First-principles data

## GaAlSe5 [No. 82]
rSCAN results
mean atomic volume: 25.2 Å³ per atom

## PdNbTi2 [No. 65]
HSEsol results
N(E) within ~0.4 eV of EF: 0.692 states/eV per atom

## Hg3BeTeS3 [No. 160]
HSE06 hybrid DFT results
hole conductivity effective mass (directional harmonic mean): 0.838 m_0
energy relative to the composition-weighted average of BeHg3Te4 and BeHg3S4 in their P-43m forms: 22.95 meV/atom

## Ga2InN3 [No. 44], at 2.5 GPa
HSE06 hybrid DFT results
computed minimum direct band gap: 1.973 eV